crystal & symmetry & theory & imaginary part of the dielectric constant due to interband transitions at 0.5 eV & imaginary part of the dielectric constant due to interband transitions at 0.75 eV & imaginary part of the dielectric constant due to interband transitions at 1 eV & imaginary part of the dielectric constant due to interband transitions at 1.25 eV & imaginary part of the dielectric constant due to interband transitions at 1.5 eV & imaginary part of the dielectric constant due to interband transitions at 2 eV \\
\hline
SrAg$_{4}$In$_{2}$Al & R$\bar{3}$m & DFT (r2SCAN) & 46 & 35 & 33 & 32 & 27 & 20 \\
CaScCr2O8 & I-4m2 & r²SCAN+U & 0.77 & 2.6 & 0.09 & 0.00 & 0.06 & 0.34 \\